Calculated properties

cubic lithium zinc arsenide (F4̄3m), keeping the LiZnP lattice | PBEsol0 | calculated smallest direct gap: 2.676 eV [experiment: unstrained LiZnAs (F-43m): band gap = 1.5 eV (direct)]
trigonal Ni₂In₃ (P3̄m1), ε_biax = +2% in the (112̄0) plane | GGA-PBEsol | lowest q = 0 optical phonon frequency ν_opt (minus sign if imaginary): 102.4 cm⁻¹
orthorhombic Ga₂NAs (Pmc2₁) | MACE-MPA-0 (machine-learned potential) | average volume per atom: 17.2 Å^3/atom
trigonal LiIrSe₂ (P3̄m1) | GGA-PBEsol (remark: without LO-TO splitting) | ω_max(Γ): 321 cm⁻¹
orthorhombic strontium zinc oxide (Cmcm) | GGA-PBEsol | lowest q = 0 optical phonon frequency ν_opt (minus sign if imaginary): -28.82 cm⁻¹
trigonal TiReSSe₃ (P3m1) | GGA-PBEsol | net magnetic moment μ: 0.08 Bohr magnetons per atom
BeSe2 (Pa-3) | LDA | birefringence (n_e − n_o): 0.000
Ti4C2PS (P-6m2) | r2SCAN+SOC | average volume per atom: 12.5 Å^3/atom
tetragonal ZnAl₄Si (I4₁/amd) | r²SCAN | average DOS within approximately ±0.4 eV of the Fermi level: 0.359 states/eV per atom
orthorhombic NaLi₂O₉ (Imm2) | MACE-MPA-0 (machine-learned potential) (remark: doubtful: it relaxed to a cell whose proportions differ from the given one's by over 8%) | average volume per atom: 11.7 Å^3/atom
trigonal RuNi (P3m1) | r2SCAN-L (remark: doubtful: it includes the strain energy of another functional's geometry) | formation energy: 0.16 eV per atom
WMoSn (I4/mmm) | r²SCAN | average volume per atom: 18.7 Å^3/atom
ZrPbO4 (I-4m2) | HSE06+BSE | electron–hole binding energy of the lowest direct excitonic state: 0.404 eV | BSE refractive index at 589 nm: 2.428
WTiC (P-3m1) | PET-MAD-S 1.6 (machine-learned potential) | elastic constant C44: 77.69 GPa | Poisson's ratio (Voigt–Reuss–Hill average): 0.283 | v_L (polycrystal): 5.775 km/s | polycrystalline shear wave velocity: 3.178 km/s | Θ_D (elastic): 452.7 K
rhombohedral SrAu₂Ga (R3̄m) | r²SCAN | average DOS within approximately ±0.2 eV of the Fermi level: 0.410 states/eV per atom | Fermi velocity averaged over the Fermi surface: 8.922 10⁵ m/s | Drude ħω_p (rms average over x, y and z): 6.449 eV | in-plane Drude plasma frequency: 7.652 eV | orientation-averaged ρλ product: 12.12 10⁻¹⁶ Ω m² | bulk resistivity × MFP, basal plane: 8.776 10⁻¹⁶ Ω m²
L12 Pd₃Ag, ε_biax = -0.75% in the (001) plane | HSE (remark: without LO-TO splitting) | ω_max(Γ): 211 cm⁻¹
rhombohedral Cd₂Mg₂SeTe₃ (R3m) | GGA-PBEsol | bulk modulus B: 40 GPa
orthorhombic Na₂AuBi (Cmcm) | SevenNet-0 (machine-learned potential) | average volume per atom: 27.6 Å^3/atom
trigonal B₆P₂AsSb₃ (P3m1) | HISS | calculated smallest direct gap: 1.589 eV | directionally averaged hole effective mass (harmonic mean): 0.289 m_e
tetragonal MgLaPtGe₂ (I4̄m2) | WC | lowest q = 0 optical phonon frequency ν_opt (minus sign if imaginary): 70.49 cm⁻¹
NbMn4Mg (F-43m) | HSE (remark: without LO-TO splitting) | ω_max(Γ): 375 cm⁻¹
Sr2K2NiO2Se2 (I4/mmm) | PET-OMat-S (machine-learned potential) (remark: without LO-TO splitting) | ω_max(Γ): 369 cm⁻¹
rhombohedral Ga₃PO₇ (R3m) | BEEF-vdW | formation energy: -2.01 eV per atom
Sr4AgAs (P2/m) | r2SCAN+D3(BJ) | bulk modulus B: 19 GPa